Relaxed structures from a DFT study of interstitial Si near the interface of HfO2/SiO2 on Si(001)

They can include metastable forms and reference structures, such as a clean host or a free molecule. Learned potentials proposed many of the starting structures, and made any amorphous part.

A periodic cell (H4Hf33O130Si123, charge +2), relaxed in r2SCAN:
290
Lattice="10.8885 0 0 0 10.8885 0 1.0762 -0.3654 37.9438" pbc="T T T"
O 2.866 2.742 0.109
O 8.338 8.117 0.173
Si 9.468 9.286 0.244
Si 4.041 3.871 0.26
Si 1.602 1.748 0.388
Si 2.018 7.066 0.358
Si 4.125 9.397 0.382
Si 7.524 1.813 0.543
Si 7.214 6.982 0.475
Si 9.2 3.591 0.572
Si 0.259 8.167 1.525
Si 2.847 0.063 1.581
Si 5.689 2.797 1.63
Si 8.496 0.035 1.698
Si 3.044 5.476 1.703
Si 5.651 8.211 1.722
Si 0.118 2.781 1.831
Si 8.331 5.395 1.772
Si 4.291 1.387 2.945
Si 1.582 4.166 3.046
Si 9.807 6.804 2.969
Si 1.555 9.546 2.97
Si 7.055 9.582 3.025
Si 6.95 4.114 3.131
Si 4.366 6.814 3.101
Si 9.806 1.306 3.167
Si 8.429 8.175 4.349
Si 5.652 0.039 4.363
Si 2.953 2.745 4.356
Si 8.373 2.717 4.419
Si 0.237 5.5 4.42
Si 2.937 8.201 4.363
Si 0.283 -0.04 4.468
Si 5.67 5.476 4.511
Si 4.312 9.549 5.737
Si 1.633 1.377 5.764
Si 7.01 1.37 5.756
Si 4.282 4.087 5.775
Si 9.76 4.098 5.75
Si 7.085 6.841 5.779
Si 1.598 6.853 5.755
Si 9.767 9.506 5.768
Si 2.979 0.021 7.141
Si 8.395 0.003 7.091
Si 0.243 2.733 7.112
Si 5.67 2.737 7.119
Si 2.944 5.479 7.111
Si 8.421 5.455 7.145
Si 0.238 8.168 7.142
Si 5.691 8.196 7.116
Si 4.348 1.38 8.495
Si 9.748 1.365 8.455
Si 1.598 4.12 8.461
Si 7.034 4.085 8.48
Si 4.331 6.81 8.472
Si 9.777 6.814 8.509
Si 1.606 9.528 8.482
Si 7.065 9.547 8.474
Si 5.733 0.024 9.839
Si 11.09 -0.019 9.812
Si 8.383 2.709 9.843
Si 2.994 2.791 9.809
Si 2.988 8.176 9.847
Si 5.686 5.448 9.852
Si 11.136 5.448 9.854
Si 8.401 8.178 9.857
Si 1.605 1.386 11.04
Si 9.73 4.097 11.169
Si 1.622 6.807 11.201
Si 7.035 6.814 11.211
Si 4.41 9.528 11.171
Si 9.738 9.535 11.245
Si 7.055 1.352 11.266
Si 4.356 4.099 11.255
Si 3.026 0.096 12.356
Si 11.112 2.671 12.404
Si 5.712 2.721 12.648
Si 2.999 5.495 12.596
Si 8.395 5.464 12.571
Si 5.731 8.178 12.627
Si 11.143 8.166 12.553
Si 8.356 -0.046 12.678
Si 1.578 4.019 13.725
Si 1.723 9.61 13.668
Si 4.313 1.299 13.922
Si 9.816 1.345 13.867
Si 9.789 6.817 13.941
Si 7.068 4.106 14.006
Si 4.295 6.899 14.024
Si 7.051 9.477 14.164
Si 0.572 0.174 15.058
Si 2.647 2.467 15.087
Si 10.992 5.175 15.079
Si 8.786 2.965 15.183
Si 3.312 8.763 15.159
Si 5.128 10.387 15.23
Si 5.904 5.743 15.281
Si 8.288 7.831 15.483
O 1.586 1.333 15.637
O 9.893 4.083 15.689
O 7.096 6.754 15.746
H 0.895 5.787 16.172
O 3.111 3.263 16.433
O 11.093 10.133 16.375
O 8.269 2.177 16.522
H 5.372 -0.075 16.64
O 2.471 8.632 16.605
O 5.205 5.34 16.698
O 8.916 8.02 17.009
Si 1.213 9.328 17.36
Si 7.971 2.686 18.024
Si 2.714 3.367 17.989
O 6.576 3.505 17.951
O 10.136 5.871 18.036
Si 5.428 4.629 18.115
O 1.179 3.918 18.156
Si 9.84 7.453 18.219
O 11.255 8.242 18.196
O 1.82 10.389 18.436
O 9.333 3.433 18.545
O 2.909 1.89 18.648
O 3.935 4.226 18.644
Si 10.606 4.457 18.69
O 7.607 1.46 18.989
O 6.069 5.579 19.27
Si 2.113 0.744 19.399
O 9.147 7.687 19.702
O 0.779 1.43 19.975
O 7.021 9.986 19.979
Si 3.509 9.241 20.152
Si 7.756 0.517 20.272
O 10.806 4.718 20.271
O 9.364 0.345 20.497
O 2.959 -0.014 20.665
Si 6.423 5.196 20.802
Si 10.607 1.115 21.131
O 7.895 4.645 21.185
Hf 6.095 8.759 21.177
Si 9.29 7.988 21.288
O 5.335 4.153 21.398
O 6.311 6.666 21.511
O 3.946 8.181 21.542
O 3.168 5.588 21.611
O 7.191 1.129 21.653
O 3.136 2.76 21.675
O 10.347 9.075 21.695
Hf 9.806 4.504 21.886
O 10.159 2.445 22.003
Si 3.856 4.148 22.029
O 1.485 7.635 22.115
O 7.899 8.48 22.059
O 9.464 6.609 22.189
O 11.406 0.368 22.346
Si 2.927 7.035 22.285
O 5.47 10.103 22.51
Hf 3.053 1.03 22.822
Hf 0.745 9.238 23.161
O 2.686 9.854 23.201
O 11.331 4.854 23.261
Hf 7.574 6.597 23.291
Hf 6.607 0.778 23.503
O 4.891 1.803 23.521
O 1.676 2.078 23.725
O 3.745 4.344 23.717
O 6.451 4.961 23.773
O 3.371 7.102 23.906
Hf 10.505 1.609 24.022
O 8.458 1.943 24.03
O 8.851 4.861 23.97
O 5.846 7.565 24.01
Hf 4.478 9.136 24.134
Hf 1.818 3.987 24.488
O 11.481 7.847 24.672
O 10.694 10.634 24.714
Hf 10.343 6.11 24.761
O 8.661 7.466 24.775
Hf 5.005 5.833 24.918
O 6.113 10.149 24.906
O 3.522 0.396 25
Hf 7.487 3.573 24.995
O 10.984 3.059 25.372
O 6.558 1.652 25.492
Hf 4.502 2.161 25.655
O 1.24 5.542 25.666
O 5.536 3.971 25.858
O 3.67 8.785 25.979
O 2.715 3.02 26.064
Hf 2.135 7.346 26.076
O 6.617 6.264 26.278
O 3.701 5.979 26.438
O 8.541 9.796 26.469
O 9.674 6.014 26.612
Hf 6.759 -0.22 26.778
Hf 8.217 7.607 26.782
Hf 10.457 10.414 26.805
O 1.39 0.77 26.868
O 7.933 3.76 26.889
O 1.244 9.128 26.873
Hf 2.954 10.493 26.897
O 9.86 1.435 27.07
O 4.664 0.865 27.278
Hf 0.895 2.692 27.308
O 6.457 8.826 27.544
Hf 6.465 4.936 27.873
O 9.928 7.98 27.986
O 1.995 6.976 28.105
O 7.203 1.156 28.187
O 10.311 3.934 28.218
Hf 8.811 2.507 28.388
O 4.861 3.702 28.429
O 2.155 3.851 28.397
Hf 3.366 5.482 28.519
O 7.943 6.218 28.537
Hf 9.875 5.874 28.765
O 5.19 6.418 28.812
O 2.72 9.768 28.859
O 10.576 10.35 28.872
Hf 11.678 8.534 28.99
Hf 5.552 1.921 29.21
O 0.892 1.882 29.35
O 7.25 3.5 29.398
Hf 5.73 8.351 29.394
O 5.373 10.511 29.629
O 3.686 1.535 29.864
O 11.023 6.948 30.085
O 9.24 1.903 30.267
Hf 2.325 2.995 30.25
O 2.941 5.125 30.404
O 7.346 8.226 30.366
Hf 3.577 10.389 30.513
Hf 10.855 0.5 30.6
O 9.487 4.707 30.735
O 4.363 8.497 30.871
O 11.754 9.383 30.884
O 5.8 2.534 31.223
Hf 7.885 3.275 31.406
O 1.905 0.893 31.591
O 1.009 3.735 31.646
Si 7.669 8.424 31.939
Si 10.527 4.544 31.957
O 3.451 3.385 32.1
O 7.021 4.952 32.068
O 2.358 7.235 32.25
O 9.133 7.864 32.194
Hf 11.123 7.894 32.159
O 9.832 0.112 32.271
O 7.415 9.972 32.301
Si 4.795 2.61 32.517
Hf 2.482 5.215 32.48
O 7.756 1.724 32.611
O 11.191 5.848 32.625
O 6.454 7.611 32.748
O 3.154 9.854 32.67
O 4.232 1.113 32.846
Si 8.356 0.266 32.919
Si 2.708 0.494 32.982
O 9.708 3.616 33.045
O 4.679 5.965 32.95
Hf 4.017 7.978 32.964
Si 6.331 5.959 33.097
O 5.423 3.32 33.837
O 11.162 8.749 33.928
O 1.894 0.798 34.301
O 2.396 5.225 34.428
O 8.219 0.083 34.536
O 7.154 5.859 34.499
Si 9.946 3.456 34.715
O 3.373 7.645 34.808
O 11.475 2.901 35.038
O 8.75 2.528 35.236
O 9.225 7.49 35.226
O 3.459 2.562 35.302
O 9.608 4.934 35.258
Si 1.927 1.981 35.427
Si 5.087 2.813 35.371
Si 2.405 6.48 35.447
Si 10.718 8.164 35.363
O 6.166 1.581 35.523
Si 8.457 6.08 35.462
Si 7.779 1.257 35.557
O 11.787 7.006 35.727
O 5.424 3.833 36.598
O 10.784 9.256 36.591
O 1.847 1.293 36.891
O 2.847 5.909 36.9
O 8.147 0.794 37.048
O 7.848 6.009 36.965
H 5.849 9.597 37.112
H 10.761 3.65 37.187
O 4.12 7.891 37.857

A periodic cell (H4Hf33O130Si123), relaxed in r2SCAN:
290
Lattice="10.8885 0 0 0 10.8885 0 1.0762 -0.3654 37.9438" pbc="T T T"
O 2.87 2.729 0.119
O 8.335 8.11 0.176
Si 9.476 9.268 0.245
Si 4.048 3.856 0.266
Si 1.606 1.735 0.398
Si 2.019 7.047 0.353
Si 4.119 9.386 0.393
Si 7.527 1.799 0.544
Si 7.216 6.97 0.477
Si 9.199 3.579 0.581
Si 0.26 8.147 1.521
Si 2.843 0.051 1.589
Si 5.691 2.781 1.63
Si 8.5 0.021 1.692
Si 3.045 5.464 1.699
Si 5.649 8.196 1.721
Si 0.118 2.767 1.834
Si 8.326 5.384 1.776
Si 4.289 1.377 2.952
Si 9.803 6.794 2.976
Si 1.548 9.53 2.977
Si 7.051 9.573 3.025
Si 6.945 4.102 3.138
Si 1.579 4.158 3.051
Si 4.36 6.804 3.107
Si 9.801 1.294 3.173
Si 8.422 8.166 4.347
Si 5.647 0.027 4.363
Si 2.947 2.738 4.354
Si 8.367 2.705 4.421
Si 0.233 5.49 4.421
Si 2.931 8.189 4.366
Si 5.664 5.466 4.513
Si 0.275 10.836 4.472
Si 4.304 9.542 5.744
Si 1.626 1.371 5.768
Si 6.999 1.361 5.763
Si 4.27 4.08 5.782
Si 9.753 4.09 5.756
Si 1.587 6.845 5.763
Si 7.077 6.836 5.785
Si 9.754 9.497 5.776
Si 2.971 0.017 7.141
Si 8.38 -0.006 7.096
Si 0.234 2.727 7.114
Si 5.655 2.729 7.12
Si 8.412 5.449 7.144
Si 2.929 5.47 7.116
Si 0.225 8.158 7.145
Si 5.682 8.19 7.119
Si 4.334 1.378 8.507
Si 9.737 1.358 8.458
Si 1.581 4.114 8.476
Si 7.019 4.081 8.48
Si 4.315 6.807 8.475
Si 9.764 6.805 8.521
Si 1.59 9.527 8.481
Si 7.048 9.544 8.489
Si 11.077 -0.024 9.813
Si 8.368 2.705 9.835
Si 2.975 2.783 9.822
Si 5.67 5.444 9.846
Si 2.972 8.178 9.839
Si 5.714 0.024 9.854
Si 11.116 5.44 9.872
Si 8.388 8.173 9.864
Si 1.581 1.379 11.058
Si 9.701 4.08 11.185
Si 1.606 6.819 11.202
Si 7.012 6.81 11.213
Si 4.375 9.533 11.183
Si 7.049 1.357 11.275
Si 4.34 4.103 11.259
Si 9.728 9.533 11.253
Si 2.987 0.085 12.386
Si 11.079 2.65 12.422
Si 5.702 2.729 12.648
Si 2.987 5.513 12.589
Si 8.357 5.452 12.574
Si 5.704 8.18 12.617
Si 11.131 8.17 12.567
Si 8.353 -0.042 12.684
Si 1.552 4.037 13.693
Si 1.689 9.608 13.733
Si 4.304 1.308 13.915
Si 9.806 1.319 13.923
Si 9.757 6.808 13.923
Si 7.031 4.113 14.039
Si 4.277 6.917 14.031
Si 7.029 9.478 14.145
Si 2.651 2.517 15.047
Si 10.965 5.175 15.063
Si 0.584 0.184 15.159
Si 8.752 2.957 15.197
Si 3.309 8.777 15.196
Si 5.122 10.4 15.227
Si 5.863 5.771 15.312
Si 8.267 7.84 15.451
O 1.593 1.395 15.598
O 9.873 4.076 15.671
O 7.082 6.763 15.759
H 0.882 5.798 16.137
O 3.085 3.336 16.384
O 8.219 2.182 16.538
H 5.387 -0.059 16.63
O 11.233 10.258 16.566
O 5.107 5.45 16.724
O 2.524 8.668 16.663
O 8.947 8.09 16.932
Si 1.319 9.357 17.523
O 6.548 3.64 17.84
Si 2.628 3.368 17.936
Si 7.9 2.763 18.017
O 10.088 5.909 17.951
O 1.113 3.97 18.082
Si 5.333 4.668 18.111
Si 9.831 7.495 18.168
O 11.262 8.242 18.203
O 2.72 1.874 18.527
O 9.276 3.489 18.505
O 3.87 4.171 18.626
Si 10.553 4.508 18.641
O 1.998 10.246 18.7
O 7.442 1.623 19.037
O 5.912 5.584 19.321
Si 2.106 0.762 19.508
O 9.069 7.71 19.606
Si 4.056 7.846 19.65
O 0.621 1.313 19.886
O 6.736 10.174 20.019
O 10.753 4.774 20.214
Si 7.572 0.63 20.293
O 9.169 0.349 20.435
Si 6.36 5.199 20.838
O 2.968 0.565 20.854
Si 10.447 1.077 21.056
O 7.825 4.578 21.099
Si 9.222 7.991 21.196
Hf 5.947 8.862 21.231
O 5.268 4.138 21.445
O 3.928 8.104 21.441
O 6.283 6.652 21.558
O 10.345 9.006 21.588
O 7.098 1.256 21.701
O 3.159 5.68 21.693
Hf 9.735 4.494 21.818
O 10.078 2.447 21.916
O 7.847 8.504 21.959
O 9.379 6.596 22.089
O 2.856 3.088 22.186
Si 3.876 4.323 22.209
O 1.426 7.625 22.2
O 11.097 0.306 22.329
Si 2.903 7.137 22.331
O 5.177 10.33 22.585
Hf 3.183 0.976 22.774
O 11.3 4.796 23.148
Hf 0.661 9.247 23.142
Hf 7.58 6.678 23.282
O 2.581 9.896 23.292
Hf 6.549 0.847 23.544
O 4.887 1.972 23.616
O 1.628 1.771 23.781
O 6.476 5.038 23.813
O 3.838 4.592 23.861
O 8.863 4.874 23.934
O 3.387 7.27 23.944
Hf 10.449 1.548 23.951
O 8.414 1.983 24.02
O 5.862 7.664 24.01
Hf 1.848 3.797 24.175
Hf 4.444 9.247 24.235
Hf 10.431 6.046 24.707
O 11.45 7.852 24.696
O 10.621 10.6 24.724
O 8.717 7.469 24.768
O 6.264 10.139 24.875
Hf 7.515 3.62 24.987
Hf 5.044 5.946 24.953
O 3.744 0.299 25.095
O 11.004 3.069 25.26
O 1.381 5.491 25.445
O 6.577 1.668 25.549
Hf 4.545 2.224 25.734
O 2.717 3.017 25.92
O 5.596 4.025 25.917
Hf 2.136 7.315 26.027
O 3.704 8.756 26.086
O 6.682 6.301 26.311
O 3.751 6.031 26.478
O 8.607 9.776 26.524
O 9.787 6.008 26.584
Hf 6.837 -0.222 26.756
Hf 8.297 7.593 26.76
Hf 10.524 10.427 26.787
O 1.457 0.778 26.851
O 7.997 3.767 26.887
O 1.28 9.132 26.889
Hf 3.016 10.481 26.947
O 9.925 1.457 27.039
Hf 0.936 2.718 27.163
O 4.691 0.91 27.367
O 6.483 8.843 27.549
Hf 6.506 4.926 27.864
O 9.972 7.948 28.012
O 1.93 6.898 28.065
O 7.27 1.141 28.194
O 10.387 3.927 28.191
O 2.232 3.8 28.321
Hf 8.874 2.512 28.371
O 4.899 3.679 28.429
Hf 3.382 5.472 28.479
O 8.02 6.179 28.525
Hf 9.952 5.868 28.735
O 5.219 6.4 28.829
O 2.765 9.727 28.895
O 10.61 10.339 28.871
Hf 0.822 8.521 28.984
Hf 5.594 1.893 29.196
O 0.921 1.873 29.341
O 7.289 3.481 29.39
Hf 5.763 8.336 29.378
O 5.415 10.501 29.663
O 3.725 1.52 29.894
O 11.06 6.94 30.109
Hf 2.351 2.978 30.198
O 9.274 1.896 30.265
O 2.917 5.12 30.37
O 7.376 8.202 30.36
Hf 3.623 10.38 30.534
Hf 10.89 0.498 30.582
O 9.527 4.677 30.729
O 4.412 8.482 30.888
O 0.891 9.37 30.889
O 5.84 2.521 31.227
Hf 7.919 3.257 31.384
O 1.934 0.865 31.6
O 1.046 3.704 31.639
Si 10.566 4.515 31.947
Si 7.701 8.411 31.93
O 3.489 3.387 32.07
O 7.067 4.94 32.068
Hf 11.151 7.874 32.139
O 2.389 7.221 32.246
O 9.161 7.851 32.2
O 9.87 0.108 32.271
O 7.452 9.961 32.293
Hf 2.505 5.195 32.449
Si 4.822 2.607 32.504
O 7.793 1.717 32.614
O 11.226 5.822 32.617
O 3.201 9.843 32.694
O 6.493 7.599 32.753
Si 8.394 0.257 32.909
O 4.252 1.118 32.863
O 4.718 5.95 32.937
Si 2.735 0.481 32.987
Hf 4.05 7.957 32.952
O 9.752 3.598 33.051
Si 6.368 5.946 33.087
O 5.436 3.317 33.837
O 11.19 8.728 33.925
O 1.918 0.782 34.31
O 2.43 5.206 34.41
O 8.245 0.071 34.531
O 7.178 5.842 34.5
Si 9.974 3.443 34.713
O 3.406 7.624 34.808
O 11.5 2.888 35.054
O 8.778 2.514 35.24
O 9.251 7.471 35.232
O 3.479 2.546 35.315
O 9.631 4.918 35.267
Si 1.948 1.964 35.432
Si 5.107 2.802 35.366
Si 2.434 6.458 35.431
Si 10.748 8.143 35.355
Si 7.803 1.246 35.547
O 6.189 1.573 35.515
Si 8.479 6.064 35.462
O 11.815 6.984 35.722
O 5.438 3.813 36.604
O 10.805 9.229 36.592
O 1.86 1.276 36.897
O 2.866 5.888 36.893
O 8.158 0.783 37.044
O 7.863 5.995 36.964
H 5.846 9.591 37.126
H 10.761 3.64 37.197
O 4.115 7.883 37.859

A periodic cell (H4Hf33O130Si123, charge +1, net moment 1 μB), relaxed in r2SCAN:
290
Lattice="10.8885 0 0 0 10.8885 0 1.0762 -0.3654 37.9438" pbc="T T T"
O 2.848 2.741 0.11
O 8.311 8.121 0.17
Si 4.031 3.862 0.269
Si 9.458 9.273 0.255
Si 1.589 1.742 0.4
Si 2.001 7.054 0.363
Si 4.095 9.394 0.398
Si 7.198 6.977 0.48
Si 7.509 1.806 0.553
Si 9.177 3.587 0.585
Si 0.238 8.153 1.531
Si 2.821 0.06 1.596
Si 5.67 2.787 1.635
Si 8.48 0.028 1.702
Si 3.027 5.47 1.706
Si 5.627 8.203 1.723
Si 0.098 2.775 1.835
Si 8.305 5.393 1.781
Si 4.264 1.388 2.96
Si 9.777 6.804 2.986
Si 1.523 9.542 2.985
Si 7.026 9.582 3.031
Si 6.92 4.114 3.142
Si 1.555 4.169 3.056
Si 4.338 6.815 3.115
Si 9.778 1.308 3.18
Si 5.621 0.038 4.37
Si 2.921 2.749 4.362
Si 8.341 2.719 4.427
Si 0.208 5.501 4.428
Si 2.906 8.201 4.373
Si 8.396 8.178 4.356
Si 0.25 -0.04 4.481
Si 5.639 5.478 4.521
Si 1.599 1.386 5.778
Si 6.97 1.378 5.77
Si 4.242 4.094 5.79
Si 9.724 4.106 5.764
Si 7.049 6.85 5.794
Si 1.559 6.86 5.771
Si 9.725 9.512 5.784
Si 4.276 9.556 5.752
Si 8.351 0.013 7.103
Si 0.204 2.743 7.122
Si 5.624 2.743 7.131
Si 2.901 5.486 7.124
Si 5.652 8.206 7.127
Si 2.942 0.032 7.152
Si 8.384 5.465 7.156
Si 11.084 8.174 7.155
Si 4.3 1.394 8.523
Si 9.705 1.377 8.468
Si 1.549 4.133 8.483
Si 6.987 4.098 8.49
Si 4.282 6.825 8.483
Si 9.733 6.826 8.534
Si 1.558 9.546 8.494
Si 7.015 9.566 8.495
Si 11.043 -0.002 9.826
Si 8.336 2.723 9.845
Si 2.934 2.801 9.835
Si 5.682 0.039 9.868
Si 5.636 5.463 9.854
Si 11.088 5.46 9.882
Si 2.939 8.195 9.851
Si 8.356 8.203 9.872
Si 1.537 1.402 11.081
Si 9.671 4.1 11.193
Si 1.572 6.841 11.219
Si 6.974 6.843 11.212
Si 4.339 9.55 11.199
Si 7.018 1.375 11.286
Si 4.3 4.124 11.265
Si 9.692 9.562 11.27
Si 2.951 0.104 12.398
Si 11.029 2.67 12.453
Si 5.661 2.748 12.646
Si 2.949 5.53 12.605
Si 8.331 5.495 12.558
Si 5.668 8.195 12.637
Si 11.096 8.198 12.58
Si 8.318 -0.015 12.712
Si 1.51 4.059 13.713
Si 1.648 9.637 13.752
Si 4.271 1.326 13.924
Si 9.72 6.837 13.934
Si 9.748 1.355 13.978
Si 6.997 4.158 13.998
Si 4.236 6.931 14.056
Si 6.99 9.498 14.165
Si 2.619 2.534 15.051
Si 10.926 5.207 15.078
Si 0.547 0.217 15.182
Si 8.682 3.036 15.206
Si 3.267 8.794 15.211
Si 5.081 10.419 15.245
Si 5.847 5.783 15.309
Si 8.229 7.859 15.469
O 1.563 1.421 15.634
O 9.823 4.123 15.705
O 7.041 6.785 15.8
H 0.83 5.834 16.161
O 3.079 3.359 16.387
O 8.024 2.378 16.558
O 11.194 10.277 16.589
H 5.343 -0.038 16.651
O 5.146 5.385 16.748
O 2.479 8.658 16.683
O 8.909 8.094 16.965
Si 1.279 9.369 17.531
Si 2.603 3.361 17.926
O 10.05 5.915 18.01
Si 7.89 2.819 18.099
O 1.103 3.979 18.093
O 6.583 3.782 18.249
Si 5.273 4.7 18.178
Si 9.797 7.508 18.194
O 11.231 8.251 18.234
O 2.732 1.867 18.505
O 9.314 3.454 18.554
O 3.817 4.188 18.659
Si 10.555 4.516 18.669
O 1.974 10.241 18.711
O 7.475 1.562 18.996
O 5.65 5.783 19.419
Si 4.448 7.491 19.374
Si 2.126 0.759 19.495
O 9.03 7.735 19.642
O 0.659 1.346 19.897
O 6.824 10.096 19.943
O 10.777 4.784 20.243
Si 7.628 0.584 20.251
O 9.222 0.322 20.425
O 3.016 0.567 20.827
Si 6.376 5.219 20.867
O 7.835 4.573 20.974
Si 10.485 1.076 21.054
O 4.095 7.912 21.053
Si 9.229 7.987 21.232
Hf 6.074 8.843 21.205
O 5.291 4.146 21.439
O 3.145 5.638 21.558
O 6.388 6.669 21.59
O 10.365 8.976 21.631
O 7.112 1.17 21.659
Hf 9.733 4.483 21.819
O 10.085 2.435 21.918
O 1.597 7.751 21.996
O 7.882 8.561 22.04
O 2.864 3.073 22.147
O 9.351 6.581 22.096
Si 3.027 7.141 22.133
Si 3.864 4.317 22.157
O 11.151 0.296 22.315
O 5.308 10.165 22.529
Hf 3.174 0.993 22.745
O 11.309 4.799 23.135
Hf 0.76 9.225 23.104
O 2.68 9.903 23.243
Hf 7.615 6.689 23.379
Hf 6.608 0.824 23.533
O 4.909 1.895 23.577
O 3.564 7.295 23.701
O 1.644 1.772 23.768
O 3.829 4.614 23.797
O 6.498 5.022 23.775
Hf 10.473 1.521 23.958
O 8.424 1.96 23.994
O 8.878 4.872 23.952
O 5.955 7.653 24.123
Hf 1.861 3.797 24.17
Hf 4.489 9.235 24.242
O 11.558 7.802 24.607
Hf 10.461 6.026 24.719
O 10.674 10.579 24.721
O 8.815 7.479 24.8
Hf 5.063 5.914 24.929
O 6.288 10.149 24.869
Hf 7.517 3.603 24.994
O 3.766 0.264 25.104
O 11.022 3.053 25.248
O 1.412 5.459 25.447
O 6.597 1.662 25.535
Hf 4.56 2.174 25.731
O 2.746 3.001 25.893
O 5.593 3.999 25.868
O 3.678 8.707 26.041
Hf 2.133 7.28 26.081
O 6.75 6.239 26.282
O 3.769 6.036 26.45
O 8.626 9.766 26.531
O 9.852 6.004 26.605
Hf 6.853 -0.238 26.77
O 1.488 0.759 26.85
Hf 8.331 7.578 26.789
Hf 10.538 10.42 26.793
O 8.013 3.742 26.883
O 1.277 9.1 26.892
Hf 3.023 10.443 26.947
O 9.947 1.449 27.026
Hf 0.959 2.702 27.166
O 4.714 0.876 27.36
O 6.495 8.819 27.537
Hf 6.545 4.912 27.871
O 9.976 7.938 28.042
O 1.94 6.864 28.079
O 7.293 1.129 28.191
O 10.412 3.91 28.188
O 2.266 3.768 28.309
Hf 8.901 2.495 28.382
O 4.93 3.665 28.404
Hf 3.419 5.434 28.482
O 8.047 6.165 28.526
Hf 9.982 5.846 28.764
O 5.248 6.383 28.808
O 2.785 9.703 28.892
O 10.628 10.331 28.869
Hf 0.83 8.511 29.005
Hf 5.616 1.881 29.203
O 0.929 1.86 29.329
O 7.316 3.471 29.387
Hf 5.777 8.324 29.383
O 5.438 10.491 29.657
O 3.742 1.509 29.877
O 11.089 6.924 30.119
Hf 2.358 2.958 30.203
O 9.292 1.886 30.268
O 2.941 5.099 30.356
O 7.39 8.188 30.357
Hf 3.645 10.371 30.535
Hf 10.903 0.487 30.594
O 9.547 4.675 30.719
O 4.426 8.473 30.88
O 0.893 9.363 30.896
O 5.85 2.52 31.219
Hf 7.934 3.251 31.397
O 1.948 0.864 31.587
O 1.057 3.7 31.633
Si 10.578 4.511 31.949
Si 7.713 8.396 31.931
O 3.498 3.374 32.064
O 7.073 4.933 32.06
O 2.403 7.212 32.241
O 9.173 7.832 32.191
Hf 11.164 7.867 32.164
O 9.877 0.102 32.273
O 7.467 9.947 32.289
Si 4.833 2.599 32.503
Hf 2.523 5.187 32.459
O 7.795 1.701 32.602
O 11.238 5.814 32.624
O 6.499 7.588 32.746
O 3.206 9.836 32.678
O 4.265 1.103 32.84
Si 8.399 0.245 32.914
O 4.722 5.941 32.93
Si 2.745 0.476 32.982
O 9.747 3.594 33.037
Hf 4.059 7.95 32.962
Si 6.374 5.935 33.086
O 5.44 3.311 33.833
O 11.187 8.732 33.932
O 1.922 0.778 34.298
O 2.438 5.204 34.41
O 8.243 0.065 34.532
O 7.18 5.832 34.496
Si 9.971 3.437 34.71
O 3.408 7.617 34.804
O 11.499 2.883 35.035
O 8.772 2.508 35.222
O 9.249 7.467 35.225
O 3.478 2.54 35.297
O 9.629 4.914 35.254
Si 1.947 1.959 35.428
Si 5.105 2.799 35.368
Si 2.433 6.454 35.44
Si 10.742 8.143 35.365
O 6.186 1.567 35.508
Si 8.478 6.06 35.465
Si 7.799 1.242 35.55
O 11.813 6.98 35.709
O 5.43 3.811 36.602
O 10.801 9.227 36.598
O 1.852 1.276 36.89
O 2.859 5.89 36.899
O 8.155 0.79 37.046
O 7.86 5.992 36.962
H 5.819 9.6 37.129
H 10.732 3.639 37.194
O 4.088 7.894 37.861
